SOGGA run on FeRh2Sn in I4/mmm (remark: doubtful: it includes the strain energy of another functional's geometry) finished: formation enthalpy = -0.31 eV atom⁻¹
HSE06+D3(BJ) run on 1T-vanadium diselenide, Al dopant on a vanadium site (Al_V), 1 in 9 (remark: doubtful: it includes the strain energy of another functional's geometry) finished: substitution energy E_sub = 0.59 eV
HSE run on Sr2PtI in P21/m finished: calculated electronic band gap = 0.00 eV
SevenNet-l3i5 (machine-learned potential) run on Ti6Al2O in P-3m1, (0001) surface, 18.5 Å film finished: specific surface energy = 1.53 J m⁻²
BEEF-vdW run on rhombohedral Al2GaIn4As7 in R3m, rhombohedral, neutral In interstitial (In_i), 42-atom cell, from the pure elements (remark: doubtful: it includes the strain energy of another functional's geometry) finished: ΔEf = 2.76 eV
r²SCAN run on In8P3As5 in P3m1, Al substituting for In (site 3 of 8), 1 in 24 finished: lattice parameter a = 4.242 Å, unit-cell edge length c = 27.89 Å, average bond length at the dopant site (4 nearest neighbors) = 2.475 Å, atomic volume change ΔΩ/Ω0 = -0.946 %
GGA-PBEsol run on rhombohedral Pt3Co in R-3m, rhombohedral finished: mean density of states in a window of roughly ±0.2 eV centred on EF = 1.124 states/eV per atom, avg. Fermi velocity vF = 4.138 10⁵ m/s, spin polarisation in the vicinity of the Fermi level = -20.39 %, largest atomic spin magnetic moment = 1.989 Bohr magnetons; vs observed: Pt3Co (L1_2 ordered, Pm-3m): ordered moment 1.64 μB (for Co, bulk, chemically ordered, polarized neutron scattering)
r2SCAN+SOC run on alpha-Pt3Nb(100) slab, 4.6 Å film finished: work function φ = 5.25 eV
GGA-PBEsol run on Al3PdSr, thin film exposing the (100) face, about 13 Å thick, with Sn for the outermost Al finished: average nearest-neighbor distance ⟨dNN⟩ = 2.668 Å, geometric thickness (center to center of the outermost atoms) = 11.48 Å, separation between a replacement atom and the closest atom in the rest of the thin film = 2.612 Å
MACE-MPA-0 (machine-learned potential) run on monoclinic Cr4NbTa3B8 in Cm, monoclinic finished: volume per atom = 10.0 Å³/atom
HSEsol run on tetragonal Pd8Rh(110) slab in I4/mmm, tetragonal, 11.6 Å film finished: calculated electronic band gap = 0.00 eV
LDA run on tetragonal BiCu2Sc2(101) slab in P4/mbm, tetragonal, 5.0 Å film finished: work function φ = 3.13 eV
GGA-PBEsol run on tetragonal Y4N3(100) slab in I4/mmm, tetragonal, 7.3 Å film finished: specific surface energy = 1.09 J m⁻²
HSE run on tetragonal NbCs2SeCl5(100) slab in I4mm, tetragonal, 10.9 Å film finished: electron affinity (EA) = 4.20 eV
SevenNet-0 (machine-learned potential) run on triclinic Ge3STe2 in P1, triclinic, neutral missing Te atom (VTe) (site 2 of 4), 48-atom cell, from the pure elements finished: ΔEf = 0.77 eV
HSE12 run on tetragonal SnSc5Se4 in I4/m, tetragonal finished: calculated electronic band gap = 0.00 eV
r²SCAN run on Ru5Ir6Co in Immm finished: volume per atom = 13.7 Å³/atom
WC run on Rb4KNaSb2 in P-6m2, Sn substituting for Sb (next to 3 K and 8 Rb), 1 in 8 (remark: doubtful: the moment doesn't fit the electron count, so bands are partly filled on this k-mesh) finished: calculated E_LUMO − E_HOMO = 0.000 eV
r²SCAN run on B2 nickel monoaluminide in Pm-3m, cubic, In dopant on a Ni site (InNi), 1 in 16 finished: mean density of states in a window of roughly ±0.4 eV centred on EF = 0.373 states/eV per atom
PBEsol+SOC run on rhombohedral GdCsS2 in R-3m, rhombohedral, Ba dopant on a Cs site (BaCs), 1 in 7 (remark: doubtful) finished: total spin moment ms of the cell = 48.64 Bohr magnetons, largest atomic spin magnetic moment = 6.709 Bohr magnetons, maximum absolute m_orb over all atomic sites = 0.182 Bohr magnetons
r2SCAN+rVV10 run on hexagonal SiO2 (silica) in P6322, hexagonal, Be dopant on a Si site (BeSi), 1 in 12 (remark: doubtful: the cell's symmetry or starting geometry may have kept it from a lower structure) finished: calculated largest Eg near the Fermi energy = 5.309 eV, calculated E_LUMO − E_HOMO = 0.553 eV; vs observed: undoped SiO2 (phase not stated): band gap 9.0 eV (indirect)
PET-OMAD-S (machine-learned potential) run on rhombohedral Ga6NP4As in R3, rhombohedral finished: volume per atom = 18.7 Å³/atom
GGA-PBEsol run on elpasolite Cs2NaLaBr6 in Fm-3m finished: calculated electronic band gap = 4.23 eV
r2SCAN+D4 run on SrAu2AgZn2 in P-3m1 finished: formation enthalpy = -0.43 eV atom⁻¹
r²SCAN run on Zr2N2Se in P63/mmc finished: formation enthalpy = -1.90 eV atom⁻¹
rVV10 run on trigonal AlGaTeS in P3m1, trigonal, Bi dopant on a Te site (BiTe), 1 in 9 (remark: doubtful: the moment doesn't fit the electron count, so bands are partly filled on this k-mesh) finished: total spin moment ms of the cell = 0.555 Bohr magnetons, largest atomic spin magnetic moment = 0.088 Bohr magnetons
r²SCAN run on orthorhombic In4Au2TiZr in Cmmm, orthorhombic finished: calculated electronic band gap = 0.00 eV
GGA-PBEsol run on orthorhombic GaHf3C in Cmcm, orthorhombic finished: formation enthalpy = -0.73 eV atom⁻¹
r²SCAN run on tetragonal PdPt2Co(110) slab in P4/mmm, tetragonal, 3.8 Å film (remark: doubtful) finished: spin polarisation in the vicinity of the Fermi level = -47.17 %
PET-OMAD-S (machine-learned potential) run on monoclinic WGeAs in C2/m, monoclinic finished: volume per atom = 16.6 Å³/atom
r²SCAN run on Ti2TaNb3 in P-1, (010) surface, 10.7 Å film finished: work function φ = 3.68 eV
r2SCAN+D3(BJ)-ATM run on La6Ru2Zn in C2/m, Ga substituting for Zn, 1 in 4 finished: mean density of states in a window of roughly ±0.4 eV centred on EF = 0.948 states/eV per atom